First-principles data

formula & system & theory & remark & result \\
\hline
baddeleyite-type HfO2 & Ir_Hf defect, charge 0, spin 1/2, about C1 symmetry, nucleus: O with 3 Hf at 2.08 to 2.13 Å, 2.67 Å from the atom with the most spin & DD-PBE0 on HSE06 geometries & - & a_iso(¹⁷O) -25.9 MHz; uniaxial hyperfine constant b of the oxygen-17 nucleus (A∥ = a + 2b) -10.5 MHz; ¹⁷O nuclear quadrupole coupling e²Qq/h 1.02 MHz; N↑ − N↓ in the atom's Voronoi cell 0.066 electrons \\
corundum (Al2O3) & (Zr_Al + Ge_Al) complex, charge +1, spin 1/2, about C3 symmetry, nucleus: O with 1 Ge at 1.82 Å and 3 Al at 1.88 to 2.06 Å, 1.82 Å from the atom with the most spin, mean of 3 alike & DD-PBE0 on HSE06 geometries & this charge is never the stable one & a_iso(¹⁷O) -51.7 MHz; uniaxial hyperfine constant b of the oxygen-17 nucleus (A∥ = a + 2b) -9.14 MHz; ¹⁷O nuclear quadrupole coupling e²Qq/h -4.08 MHz; N↑ − N↓ in the atom's Voronoi cell 0.051 electrons \\
rutile GeO2 & Fe_Ge defect, charge +1, spin 3/2, about D2h symmetry, nucleus: O with 3 Ge at 1.87 to 1.94 Å, 4.3 Å from the atom with the most spin, mean of 2 alike & PBEsol on HSE06 geometries & not a gapped ground state in this method & a_iso(¹⁷O) 0.14 MHz; uniaxial hyperfine constant b of the oxygen-17 nucleus (A∥ = a + 2b) 0.41 MHz; ¹⁷O nuclear quadrupole coupling e²Qq/h 7.91 MHz; N↑ − N↓ in the atom's Voronoi cell 0.001 electrons \\
monoclinic ZrO2 & Co_Zr defect, charge -2, spin 3/2, about C1 symmetry, nucleus: O with 2 Zr at 1.97 to 2.09 Å and 1 Co at 2.06 Å, 2.06 Å from the atom with the most spin & r²SCAN on HSE06 geometries & in a test radical the isotropic part was over 25% off the all-electron value & a_iso(¹⁷O) -14.5 MHz; uniaxial hyperfine constant b of the oxygen-17 nucleus (A∥ = a + 2b) -2.65 MHz \\